Computed values

Within r2SCAN, the complex formed by Ge incorporated on the La sublattice and a H interstitial defect in hexagonal lanthanum oxide (charge +2) (remark: such values missed their lab check, which had only other elements) is found to have an initial-state La 3d core-level binding-energy shift relative to the perfect crystal (single atom 4.7 Å from the defect center, lower value of the 2 inequivalent sites at that distance) of 0.21 eV and an initial-state La 3d core-level binding energy shift relative to the pristine crystal for an atom 4.7 Å from the defect center (higher value of 2 inequivalent site types at that distance) of 0.36 eV.